DFT results

According to PET-MAD-S 1.6 (machine-learned potential), Al3AsSb2 (Imm2, no. 44) (ε_biax = -3% in the (001) plane, all other strains zero) has a ΔE vs. the undeformed cell of 20.22 meV atom⁻¹ and an average of the two in-plane principal stresses (tension taken as positive) of -4.227 GPa. At the PBE+D3 level, Ga2BAs3 (P3m1, no. 156) ((10-10) in-plane biaxial strain of +3.6%) shows a ΔE vs. the undeformed cell of 26.76 meV atom⁻¹ and an average of the two in-plane principal stresses (tension taken as positive) of 5.501 GPa. At the r²SCAN level, Cu2SnS3 (dicopper tin trisulfide) (Cc, no. 9) (under uniaxial strain of -2.4% in the [010] direction) shows a ΔE vs. the undeformed cell of 3.029 meV atom⁻¹ and a uniaxial stress (tension positive) of -2.015 GPa. According to GGA-PBEsol, Al4PAs3 (Pmm2) (+1% biaxial strain in the (001) plane) has a ΔE vs. the undeformed cell of 1.479 meV atom⁻¹ and an average of the two in-plane principal stresses (tension taken as positive) of 1.081 GPa. At the GGA-PBEsol level, HgZnSSe (R3m, no. 160) (under uniaxial strain of -2.4% in the [0001] direction) shows a ΔE vs. the undeformed cell of 3.629 meV atom⁻¹ and a uniaxial stress (tension positive) of -1.935 GPa. According to PET-OMat-S (machine-learned potential), Co7Pd3 (P3m1) (-1% uniaxial strain along [1-100]) has a ΔE vs. the undeformed cell of 0.906 meV atom⁻¹ and a uniaxial stress (tension positive) of -2.338 GPa. At the PET-OMAD-S+D3(BJ) (machine-learned potential) level, Ga3AlP3As (Amm2, no. 38) (under uniaxial strain of -1.2% in the [100] direction) shows a ΔE vs. the undeformed cell of 1.084 meV atom⁻¹ and a uniaxial stress (tension positive) of -1.423 GPa. At the DFT-LDA level, 1T-HfS2 (P-3m1) (-3% biaxial strain in the (0001) plane, other dimensions held) shows a ΔE vs. the undeformed cell of 23.15 meV atom⁻¹ and an average of the two in-plane principal stresses (tension taken as positive) of -6.438 GPa. At the PET-OMat-S (machine-learned potential) level, CuO (cupric oxide) (P42/mmc, no. 131) ((001) in-plane biaxial strain of +0.5%) shows a ΔE vs. the undeformed cell of 0.321 meV atom⁻¹ and an average of the two in-plane principal stresses (tension taken as positive) of 0.924 GPa. According to GGA-PBE, SnSi6Ge7 (C2, no. 5) ((100) in-plane biaxial strain of +0.5%) (remark: doubtful: it includes the strain energy of another functional's geometry) has a ΔE vs. the undeformed cell of -2.012 meV atom⁻¹. According to GGA-PBE, Hf2ZrTiO8 (P-42m, no. 111) (under uniaxial strain of +0.8% in the [100] direction) has a ΔE vs. the undeformed cell of 0.590 meV atom⁻¹ and a uniaxial stress (tension positive) of 2.126 GPa. According to GGA-PBE, ordered Cd0.5Hg0.5Se (P3m1, no. 156) (under uniaxial strain of +1.5% in the [1-100] direction) has a ΔE vs. the undeformed cell of 0.722 meV atom⁻¹ and a uniaxial stress (tension positive) of 0.582 GPa. According to GGA-PBE, BaPbAl4Te8 (P422, no. 89) ((001) in-plane biaxial strain of +1.5%) has a ΔE vs. the undeformed cell of 2.092 meV atom⁻¹ and an average of the two in-plane principal stresses (tension taken as positive) of 0.644 GPa. At the rigid-ion Morse (force field) level, rock-salt nickel oxide (ε_biax = +2% in the (001) plane, all other strains zero) (remark: not the ground state) shows a ΔE vs. the undeformed cell of 9.670 meV atom⁻¹ and an average of the two in-plane principal stresses (tension taken as positive) of 7.883 GPa. At the MEAM (force field) level, MnCoNi2 (Pmm2, no. 25) (ε_biax = -4.5% in the (001) plane, all other strains zero) shows a ΔE vs. the undeformed cell of 64.37 meV atom⁻¹ and an average of the two in-plane principal stresses (tension taken as positive) of -22.75 GPa. According to GGA-PBEsol, Ge2Bi2Te5 (Cm, no. 8) ((100) in-plane biaxial strain of +2%) has a ΔE vs. the undeformed cell of 7.255 meV atom⁻¹ and an average of the two in-plane principal stresses (tension taken as positive) of 1.689 GPa. At the PET-OMat-S (machine-learned potential) level, ordered GeS0.5Te0.5 (Pm, no. 6) ((100) in-plane biaxial strain of -0.8%) shows a ΔE vs. the undeformed cell of 0.474 meV atom⁻¹ and an average of the two in-plane principal stresses (tension taken as positive) of -0.325 GPa. At the GGA-PBEsol level, HfZr2GeO8 (I-4, no. 82) ((001) in-plane biaxial strain of -1%) shows a ΔE vs. the undeformed cell of 3.672 meV atom⁻¹ and an average of the two in-plane principal stresses (tension taken as positive) of -5.215 GPa. According to DFT-LDA, SnGe3SSe3 (Pm, no. 6) (under uniaxial strain of +1.2% in the [010] direction) has a ΔE vs. the undeformed cell of 0.627 meV atom⁻¹ and a uniaxial stress (tension positive) of 0.825 GPa. At the GGA-PBE level, ordered Cd0.5Zn0.5O (R3m, no. 160) (strained +3.38% in shear between [11-20] and [0001]) (remark: doubtful: it includes the strain energy of another functional's geometry) shows a ΔE vs. the undeformed cell of 0.809 meV atom⁻¹. According to DFT-LDA, C54 titanium disilicide (ε_biax = +2% in the (001) plane, all other strains zero) (remark: doubtful) has a ΔE vs. the undeformed cell of 11.47 meV atom⁻¹. At the PET-OMAD-S+D3(BJ) (machine-learned potential) level, CuGaAsBr (I212121, no. 24) (-2.25% axial strain along [100] at fixed cross-section) shows a ΔE vs. the undeformed cell of 2.518 meV atom⁻¹ and a uniaxial stress (tension positive) of -1.660 GPa. According to GGA-PBEsol, an ultrathin sheet of Hf2ZrS4Se2 (uniaxial Δa/a0 = +3.2% at fixed transverse dimensions, with a the shortest lattice vector) has a ΔE vs. the undeformed cell of 9.006 meV atom⁻¹ and a σ2D (uniaxial, tensile positive) of 2.294 N/m. At the SevenNet-l3i5 (machine-learned potential) level, MnCoNi6 (P4/mmm) (-1.5% uniaxial strain along [001], other dimensions held) shows a ΔE vs. the undeformed cell of 1.911 meV atom⁻¹ and a uniaxial stress (tension positive) of -3.674 GPa. According to PET-OMat-S (machine-learned potential), NaLiMg2F6 (Amm2, no. 38) ((100) in-plane biaxial strain of -1%) has a ΔE vs. the undeformed cell of 0.858 meV atom⁻¹ and an average of the two in-plane principal stresses (tension taken as positive) of -1.292 GPa. According to CHGNet 0.3.0+D3(BJ) (machine-learned potential), ScGaAlN3 (I4mm, no. 107) ((001) in-plane biaxial strain of -1%) has a ΔE vs. the undeformed cell of 1.303 meV atom⁻¹ and an average of the two in-plane principal stresses (tension taken as positive) of -2.395 GPa. According to SevenNet-l3i5 (machine-learned potential), AlNbO4 (aluminum niobate) (Cmmm, no. 65) (under uniaxial strain of +1% in the [001] direction) has a ΔE vs. the undeformed cell of 1.027 meV atom⁻¹ and a uniaxial stress (tension positive) of 3.086 GPa. At the MACE-MPA-0 (machine-learned potential) level, VBC (P-6m2) (+1.2% biaxial strain in the (11-20) plane) shows a ΔE vs. the undeformed cell of 3.641 meV atom⁻¹ and an average of the two in-plane principal stresses (tension taken as positive) of 6.402 GPa. According to GGA-PBE, ZnSiN2 (P3m1) (+0.75% shear strain between [11-20] and [1-100]) has a ΔE vs. the undeformed cell of 0.174 meV atom⁻¹ and a tangential stress of 0.700 GPa. At the MACE-MPA-0 (machine-learned potential) level, Mn2Fe2Co10NiPd (I4/mmm, no. 139) (ε_biax = +2% in the (001) plane, all other strains zero) shows a ΔE vs. the undeformed cell of 9.173 meV atom⁻¹ and an average of the two in-plane principal stresses (tension taken as positive) of 6.106 GPa. According to PET-OMat-S (machine-learned potential), ZrTiSi4 (F222) (+1.6% uniaxial strain along [010]) has a ΔE vs. the undeformed cell of 2.403 meV atom⁻¹ and a uniaxial stress (tension positive) of 3.094 GPa. At the PET-MAD-S 1.6 (machine-learned potential) level, SrGaAl2Si (P-3m1) (+1% uniaxial strain along [1-100]) shows a ΔE vs. the undeformed cell of 0.291 meV atom⁻¹ and a uniaxial stress (tension positive) of 0.445 GPa.